| Formula | Space group | Functional | Remark | Energy of mixing from Ag2O and Ag2S in the Pn-3m structure [meV/atom] |
|---|---|---|---|---|
| Ag8S3O | F-43m | r2SCAN0+D4 | doubtful: it includes the strain energy of another functional's geometry | 30.77 |